* Ti-O bond-breaking reaction in wet etching of Ti silicate by aqueous HCl (cluster model Ti(OH)3-OSi(OH)3), 3 further explicit waters, etchant at 1 mol/L, its parts already together, a path on which the metal first binds the new group: ωB97M-V/SMD//B3LYP-D4 (remark: this method missed its lab check; the vibrations don't confirm a saddle; includes the metal's uptake of water; the metal may hold too few waters; forms with a further bridge, which can be much lower, were left out) electronic energy of the third transition state relative to the separated reactants (Ti-O breaks) -77.0 kJ/mol